compound & symmetry & case & theory & result \\
\hline
C14 NbCo$_2$ & - & - & mBEEF & electronic density of states near the Fermi level (within about 0.4 eV) 1.179 states/eV per atom; spin polarisation near the Fermi level -9.11 %; largest single-site spin moment (m$_{max}$) 1.677 Bohr magnetons \\
InAl$_8$ & I4/mmm & neutral Al monovacancy (V$_{\mathrm{Al}}$) (next to 11 Al and 1 In), 27-atom simulation cell, Al-rich chemical potentials & PET-OMat-S (machine-learned potential) & formation energy 0.38 eV \\
Ag$_3$VTe$_4$ & Pmn2$_1$ & Mo-for-vanadium substitution (Mo$_{\mathrm{V}}$), substitution level 1/4 & r2SCAN & lattice constant a 8.754 Å; length of lattice vector b 7.631 Å; unit-cell edge length c 7.422 Å; ⟨d$_{NN}$⟩ (dopant site, 4-fold coordination) 2.555 Å; per-atom volume change ΔV/V$_0$ 0.773 % \\
half-Heusler ScRhTe & - & - & HSE06 & calculated electronic band gap 1.05 eV \\
Ta6Al7 & R-3m & (10-11) surface, 8.7 Å film & HSE06 & electronic density of states near the Fermi level (within about 0.2 eV) 0.445 states/eV per atom \\
Li2TiN2 & P-3m1 & (11-20) surface, 9.1 Å film & r2SCAN & conduction band minimum below the vacuum level 2.08 eV \\
ScNb$_2$B$_4$ (100) & Immm & film 7.8 angstroms in thickness & r2SCAN & WF 3.83 eV \\
Ga$_3$Al$_5$N$_7$As & Cm & neutral Al monovacancy (V$_{\mathrm{Al}}$) (site 5 of 5), 32-atom host supercell & r2SCAN & electronic density of states near the Fermi level (within about 0.4 eV) 0.215 states/eV per atom \\